When trigonal Ba$_{3}$Pt$_{2}$Zn$_{2}$As$_{4}$ (P-3m1) is calculated with r²SCAN, the total magnetic moment per atom is 0.00 μB per atom.

We ran r2SCAN+rVV10 on Ni at an interstitial site (Ni$_\text{i}$) in tetragonal GaGe$_{2}$Sb (I-42d) and found that its binding energy for single-Ni insertion is -1.17 eV, its ΔV$_{rel}$(Ni_i) is 5.5 Å3 and its Δμ$_{tot}$ of the cell upon incorporation of a single Ni atom is 0.00 Bohr magnetons.

We ran r²SCAN on Bi4MnFe3O12 (P1) and found that its formation energy from the elements is -1.52 eV atom⁻¹.

When Mg4CdSe5 (I-4) is calculated with r2SCAN+rVV10, the density is 3.79 g/cc, the formation energy with respect to competing phases is 19 meV atom⁻¹ and the cohesive energy E$_{c}$ is 3.51 eV atom⁻¹.

We ran a learned potential, on slabs that it relaxed and DFT didn't on BaZrF6 (Cmme) and found that its mean surface energy γ of the equilibrium morphology (slabs relaxed by ML force field, not by DFT) is 0.48 J m⁻², its fractional contribution of the dominant facet family to the Wulff surface area, using MLFF-relaxed rather than DFT-relaxed slabs is 35 %, its equilibrium morphology flatness from MLFF-optimised slabs without DFT re-optimisation is 1.52, its equilibrium crystal shape (ECS) elongation from MLFF-relaxed slabs without DFT relaxation is 1.14 and its sphericity of the equilibrium crystal shape from slabs relaxed with a machine-learning potential rather than DFT is 0.88.

When a (110)-oriented surface of cubic ScCu$_{4}$Ag (F-43m) is calculated with r²SCAN, the E$_{surf}$ is 1.70 J m⁻².

We ran HSE06 on Nb3Al3C (Fd-3m) and found that its calculated E$_{gap}$ is 0.00 eV.

We ran r²SCAN on hexagonal Sr$_{3}$Ga$_{5}$ (P6$_{3}$/mmc) and found that its formation energy from the elements is -0.49 eV atom⁻¹.